Crystal	Symmetry	Case	Functional	Remark	Result
amorphous AlF3	-	reaction Al(Me2amd)3* → Al vacancy + Al(Me2amd)3(g) (Me2amd = N,N'-dimethylacetamidinate) at a top Al atom (originally bonded to 5 F), cell area 1.39 nm²	rev-vdW-DF2//r2SCAN+rVV10	not checked against measurements; a state may be metastable; one site of one small amorphous model	E_des(etch product) 3.29 eV
doubly H-occupied O vacancy in low-density a-InGaZnO4, ρ = 4.75 g cm⁻³	-	averaged over sites	HSE06 (relaxed in HSE06) + transition-state theory with r2SCAN prefactors	a learned potential made the glass; not checked against measurements; a larger cell would probably lower r2SCAN's barrier at some sites	decimal logarithm of the per-second rate of the lowest-barrier step from two metal-bonded H to one metal-bonded H plus a hydroxyl group at 100 °C, charge 0 -4.3; decimal logarithm of the per-second rate of the lowest-barrier step from two metal-bonded H to one metal-bonded H plus a hydroxyl group at 250 °C, charge 0 0.7; decimal logarithm of the per-second rate of the lowest-barrier step from two metal-bonded H to one metal-bonded H plus a hydroxyl group at 400 °C, charge 0 3.6
AlB2-type TaB2	P6/mmm	r2SCAN structure	r2SCAN+SOC + Boltzmann transport with a constant relaxation time	the same calculation in r2SCAN missed its lab check on Hall coefficients for a constant mean free path	weak-field ordinary Hall coefficient at 295 K with the magnetic field along the a axis -1.18 ×10⁻¹⁰ m³/C; low-field ordinary Hall coeff. (295 K, B ∥ c, n-type negative) -1.01 ×10⁻¹⁰ m³/C; direction-averaged ordinary low-field Hall coefficient R_H at 295 K (negative for electrons) -1.13 ×10⁻¹⁰ m³/C
gaseous Cu(CNMe)	-	name: (methyl isocyanide)copper	CCSD(T)//ωB97X-D3(BJ)	not checked against measurements	vertical IE 5.41 eV; adiabatic ionisation potential (AIP) 5.40 eV; adiabatic electron affinity for forming the anion as weakly bound fragments 0.91 eV; VDE (fragmented anion, loosely held together) 1.70 eV
the aqueous cleavage of the Si-O bond of SiF3-OSi(OH)3 (a cluster model of SiO2) by HF	-	3 further explicit waters, etchant at 1 mol/L, associative path	r2SCAN-D4/SMD//B3LYP-D4	this method missed its lab check	Gibbs free energy of the fourth transition state (Si-O bond cleavage) relative to the separated reactants at 25 °C 12.1 kJ/mol; ΔG of the product complex vs. separated reactants (25 °C) 1.2 kJ/mol
CNC adsorbed on Ni(111)	-	-	r2SCAN+rVV10//rev-vdW-DF2	the same calculation in rev-vdW-DF2 missed its lab check	formation energy taking CH4(g), NH3(g) and H2(g) as reference states 5.11 eV
SiMe3Cl adsorbed on Ge(100)-(2×1), with one Cl on each dimer atom	-	molecular adsorption, coverage 0.78 nm⁻²	r2SCAN+rVV10	not checked against measurements	E_ads (negative for stable adsorption) -0.30 eV
amorphous oxide with a metal composition of In:Ga:Zn = 2:1:2	-	O atom (bonded to 1 Ga and 2 Zn; to 2 Ga and 1 Zn without the defect; 2.90 Å from the defect) at an O vacancy holding one H (charge +1; as H on metal; the missing O was bonded to 1 In and 2 Ga; nearest metals Ga at 2.1 Å, Ga at 2.4 Å, In at 2.7 Å, Zn at 3.2 Å and Zn at 3.2 Å)	LAK on r2SCAN geometries	such values missed their lab check; a learned potential made the glass	¹⁷O quadrupole coupling C_Q (eQV_zz/h) 4.20 MHz
first transition state in the aqueous oxidation of the Si-Ge bond of SiH2(OH)-GeH3 (a cluster model of SiGe) by peracetic acid	-	3 further explicit waters, etchant at 1 mol/L, multistep oxidation; at this point: Si-O forms and 2 H transfers	ωB97M-V/SMD//B3LYP-D4	-	Si–Ge(leaving group) Wiberg bond index 0.92; IAO charge on the central Si atom 0.90 e; IAO partial charge of the leaving germanium atom 0.12 e; Wiberg index for the partially formed Si-O bond 0.37
amorphous oxide with a metal composition of In:Ga:Zn = 2:1:1	-	In atom (with a share of the trapped electrons; neighbours O at 2.18, 2.26, 2.35 and 2.46 Å; nearest metal Zn at 2.60 Å; 4.01 Å from the defect) at interstitial H (charge -1; as a hydroxyl; nearest metals In at 2.5 Å, Zn at 2.5 Å, In at 2.6 Å, In at 2.6 Å and Zn at 2.7 Å)	LAK on r2SCAN geometries	such values missed their lab check, which had only other elements; a learned potential made the glass; metals trap two of the electrons, and in HSE06 such forms are almost never as stable as charge +1	¹¹⁵In NMR quadrupolar coupling parameter C_Q -425 MHz; asymmetry parameter of the nuclear quadrupole interaction 0.27
amorphous In-Ga-Zn oxide (In:Ga:Zn = 1:1:2)	-	In atom (neighbours O at 2.09, 2.10, 2.13, 2.25, 2.33 and 2.56 Å; nearest metal Zn at 3.21 Å; 3.46 Å from the defect) at interstitial H (charge 0; as H on metal; nearest metals Zn at 1.6 Å, Zn at 2.1 Å, Zn at 2.8 Å, Zn at 3.2 Å and In at 3.3 Å)	HSE06 on r2SCAN geometries	a learned potential made the glass; the structure isn't a minimum in HSE06; this form is never the stable one in HSE06	s contribution to the local spin moment in the PAW sphere -0.001 electrons; atomic p spin population (PAW sphere) -0.001 electrons; d-projected spin population within the atomic PAW sphere 0.000 electrons
a-Al2O3 (7.2 OH/nm²)	-	reaction MoCl5 → MoCl4* + Cl* (with one of the surface's O pulled off it and onto the Mo in the product's settled form, so that the unit has no bond to the surface), supercell area of 1.11 nm²	HSE06-D3(BJ)//r2SCAN+rVV10	r2SCAN+rVV10 missed its lab check on barriers; a higher saddle may lie on the way; one patch of a glass that a learned potential made; other bonds change too; the slab has a lower form	E_TS relative to the separated reactants -1.96 eV